We ran LDA on Cr2Tl (I4/mmm, no. 139) and found that its DOS within ~0.2 eV of EF is 0.939 states/eV per atom and its avg. Fermi velocity vF is 2.927 10⁵ m/s. We ran r2SCAN on NiSi4TiZr2 (Pm, no. 6) (under uniaxial strain of -2% in the [010] direction) and found that its calculated bandgap energy is 0.00 eV. When ordered Hf0.4Zr0.6O2 (C2/m, no. 12) is calculated with PBE, the electron effective mass is 0.87 m₀. We ran HSE06 on LaCuO2 (R-3m) (on the lattice of YCuO2) and found that its calculated minimum vertical band gap is 4.122 eV. When 1T-Li2MnO2 (under uniaxial strain of +1.5% in the [0001] direction) is calculated with PBEsol, the maximum spin magnetic moment on a single atom is 4.419 μ_B, the strain energy is 0.737 meV/atom and the applied uniaxial stress (σ > 0 for tension) is 2.066 GPa. When an atomically thin sheet of Br2Ni (uniaxially strained in-plane by +2%, normal to a shortest lattice vector) is calculated with PBEsol, the average nearest-neighbor distance is 2.497 Å, the distance between the outermost atomic planes is 2.743 Å, the shortest center-to-vertex distance in the Ni coordination polyhedron is 2.497 Å, the first-shell Ni bond distance (max.) is 2.522 Å and the in-plane transverse strain is -0.523 %. When TaNbSb2 (Imm2) is calculated with SevenNet-l3i5 (machine-learned potential) (remark: doubtful: it relaxed to a cell whose proportions differ from the given one's by over 8%), the bulk modulus is 126 GPa. When ZrSiC2 (P3m1) (P3m1 order with 12% unlike pairs) is calculated with PET-OMat-S+D3(BJ) (machine-learned potential), the energy relative to the ordered P63mc structure is -118.0 meV/atom.